Computed values

crystal	method	remark	electronic contribution to the reaction energy [eV]	Gibbs free energy change at 200 °C for gaseous reactants and products each at 1 bar [eV]	Gibbs free energy change at 300 °C for gaseous reactants and products each at 1 bar [eV]	Gibbs free energy change at 400 °C for gaseous reactants and products each at 1 bar [eV]
reaction 2 Ni(EtCp)2(g) + 54 Al(CH3)2Cl(g) → Ni2Al3(s) + 24 AlH(CH3)2(g) + 27 Al(CH3)Cl2(g) + 18 C2H2(g) + 25 CH3(g)	rev-vdW-DF2	this method missed its lab check, putting depositions too far uphill	102.96	70.44	65.05	59.58